Simulation summary

LMBJ run on SrTeO4 in I41/a, neutral H interstitial, 24-atom cell finished: calculated widest band gap in the vicinity of the Fermi level = 2.005 eV, calculated energy gap between occupied and unoccupied states = 1.661 eV
MVS run on IrO₁₂RuSr₈ in R3̄, rhombohedral finished: largest atomic spin magnetic moment = 2.028 Bohr magnetons
GGA-PBEsol run on AlCrFeW in F4̄3m, cubic finished: unit-cell parameter a = 5.862 Å, density ρ = 10.51 g/cc, mean nearest-neighbour distance = 2.539 Å, shortest interatomic contact = 2.539 Å
r²SCAN run on scandium monogermanide in Pnma, orthorhombic, Pb substituting for Ge (Pb(Ge)), doped with 6.25% lead finished: unit-cell parameter a = 7.523 Å, lattice parameter b = 3.781 Å, lattice parameter c = 5.462 Å, average distance from the dopant site to its 9 nearest neighbors = 2.926 Å, change in cell volume per atom = 2.019 %